Relaxed structures from a DFT study of the gas-phase reaction HfCl4 + SiH3OSiOSiH3 → Hf(SiCl(OSiH3)2)Cl3; second reactant: a molecular model of a twofold Si, surface modeled: silica

They can include metastable forms and fragments. Learned potentials proposed many of the starting structures.

A free molecule (4 Cl, 6 H, 1 Hf, 2 O and 3 Si atoms, singlet), relaxed in ωB97X-D3(BJ):
16
pbc="F F F"
Hf -0.051 -1.926 1.915
Cl -2.272 -2.396 1.332
Cl 1.464 -3.621 1.427
Cl -0.089 -1.695 4.233
Si -0.048 2.903 -0.473
H 0.082 2.337 -1.841
H 1.089 3.809 -0.192
H -1.332 3.63 -0.347
O -0.076 1.663 0.624
Si 0.803 0.331 0.923
Cl 2.672 0.699 0.134
O 0.148 -0.941 -0.064
Si -0.476 -1.156 -1.611
H 0.518 -0.617 -2.565
H -0.68 -2.607 -1.796
H -1.751 -0.41 -1.701

A free molecule (4 Cl, 6 H, 1 Hf, 2 O and 3 Si atoms, singlet), relaxed in ωB97X-D3(BJ):
16
pbc="F F F"
Hf 1.598 0.928 -1.956
Cl 2.12 -1.038 -3.127
Cl 3.612 2.092 -1.856
Cl 0.053 2.3 -3.016
Si -0.713 -1.742 -1.121
H -1.287 -1.659 -2.48
H 0.241 -2.863 -0.998
H -1.772 -1.829 -0.09
O 0.106 -0.295 -0.85
Si 0.813 0.538 0.502
Cl 1.528 -0.999 1.69
O -0.374 1.237 1.353
Si -1.279 0.899 2.699
H -0.418 0.93 3.904
H -1.901 -0.441 2.556
H -2.328 1.94 2.789
